La2PtAs2 (10-10) surface (#194), 11.3 Å thin film by r2SCAN+D3(BJ)-ATM+SOC -> density of states within about 0.2 eV of the Fermi level 0.272 states/eV per atom
Ti3TaC2N2 (11-20) surface (#166), 7.6 Å thin film by HSE06 -> density of states within about 0.2 eV of the Fermi level 0.316 states/eV per atom
Hf3Ti3GeSi2 (#189) by r2SCAN+D3(BJ)-ATM -> density of states within about 0.2 eV of the Fermi level 0.488 states/eV per atom
CoCu2Al (010) surface (#12), 8.1 Å thin film by r2SCAN+rVV10 -> density of states within about 0.2 eV of the Fermi level 0.393 states/eV per atom, spin polarisation near the Fermi level -14.99 %, largest spin moment on one atom 1.861 μB
Ta2Co3Cu3 (Cm) by HISS -> density of states within about 0.2 eV of the Fermi level 0.299 states/eV per atom
Ti3Ir2Pt (110) surface (#123), 8.1 Å thin film by PBEsol -> density of states within about 0.2 eV of the Fermi level 1.087 states/eV per atom
Ag4In5, slab model of the (100) surface, thickness ≈ 10 Å, Sn substituted for the outermost In by TM -> density of states within about 0.2 eV of the Fermi level 0.365 states/eV per atom
TiPdZn2 (110) surface (#216), 6.5 Å thin film by r2SCAN -> density of states within about 0.2 eV of the Fermi level 0.807 states/eV per atom
Pd5Au2Zn2 (C2/m), (100) surface, 11.2 Å film by PBEsol -> density of states within about 0.2 eV of the Fermi level 0.535 states/eV per atom
NbAuAl (100) surface (#107), 8.9 Å thin film by LDA -> density of states within about 0.2 eV of the Fermi level 0.590 states/eV per atom
HfZrCTe (11-20) surface (#164), 8.7 Å thin film by rev-vdW-DF2 -> density of states within about 0.2 eV of the Fermi level 0.590 states/eV per atom
Ti2ZnN (001) surface (#63), 4.1 Å thin film by LDA -> density of states within about 0.2 eV of the Fermi level 0.725 states/eV per atom
Zr3Mn2Zn (#123) by WC -> density of states within about 0.2 eV of the Fermi level 1.051 states/eV per atom
Au2CuSn3 (100) surface (#12), 19.5 Å thin film by mTASK -> density of states within about 0.2 eV of the Fermi level 0.323 states/eV per atom
Ti3Fe2Pd, (110) film, about 8 Å thick (on the ordered crystal's own axes), with Ru for the outermost Fe by HSE06 -> density of states within about 0.2 eV of the Fermi level 0.524 states/eV per atom
FePtCu2 (100) surface (#119), 7.4 Å thin film by r2SCAN+rVV10 -> density of states within about 0.2 eV of the Fermi level 0.627 states/eV per atom, spin polarisation near the Fermi level -54.50 %, largest spin moment on one atom 3.442 μB
Mg5Hf3 (P4/mmm), (110) surface, 8.8 Å film by PBEsol -> density of states within about 0.2 eV of the Fermi level 0.891 states/eV per atom
Sr2P (001) surface (#227), 6.2 Å thin film by r2SCAN -> density of states within about 0.2 eV of the Fermi level 0.795 states/eV per atom
CaTl3 (311) surface (#221), 8.6 Å thin film by HSE06 (remark: doubtful) -> density of states within about 0.2 eV of the Fermi level 0.419 states/eV per atom
Y6CSe3S2 (010) surface (#12), 11.6 Å thin film by r2SCAN -> density of states within about 0.2 eV of the Fermi level 0.580 states/eV per atom
YCo2BGe, slab model of the (100) surface, thickness t ≈ 7 Å (ordered-cell indices), Ni substitution at the outermost Co sites by PBEsol -> density of states within about 0.2 eV of the Fermi level 0.617 states/eV per atom
Ca2Rh2Zn (100) surface (#15), 14.1 Å thin film by r2SCAN -> density of states within about 0.2 eV of the Fermi level 0.480 states/eV per atom
MgYPdAg (110) surface (#216), 16.8 Å thin film by PBEsol -> density of states within about 0.2 eV of the Fermi level 0.643 states/eV per atom
Sr2NiGe2 (#12) by SG4 -> density of states within about 0.2 eV of the Fermi level 0.653 states/eV per atom
α-Ti (P63/mmc), (10-11) surface, 6.6 Å film by r2SCAN -> density of states within about 0.2 eV of the Fermi level 1.993 states/eV per atom
Pt2AuZn7 (11-20) surface (#156), 6.4 Å thin film by r2SCAN+D3(BJ)-ATM+SOC (remark: doubtful) -> density of states within about 0.2 eV of the Fermi level 0.378 states/eV per atom
MgAg2TeSe4 (110) surface (#74), 11.1 Å thin film by BLYP -> density of states within about 0.2 eV of the Fermi level 0.444 states/eV per atom
TiNb4C4 (I4/m), (001) surface, 6.7 Å film by r2SCAN (remark: doubtful) -> density of states within about 0.2 eV of the Fermi level 0.350 states/eV per atom
Nb4AlGeC2 (P-6m2), (11-20) surface, 7.9 Å film by vdW-DF3-opt2 -> density of states within about 0.2 eV of the Fermi level 0.637 states/eV per atom
Y6GaSn2 (10-10) surface (#189), 7.1 Å thin film by optB88-vdW -> density of states within about 0.2 eV of the Fermi level 1.574 states/eV per atom
InNiGe (110) surface (#216), 6.3 Å thin film by HSE06 -> density of states within about 0.2 eV of the Fermi level 0.402 states/eV per atom
Ag2Cu5 (#139) by HSE12s -> density of states within about 0.2 eV of the Fermi level 0.233 states/eV per atom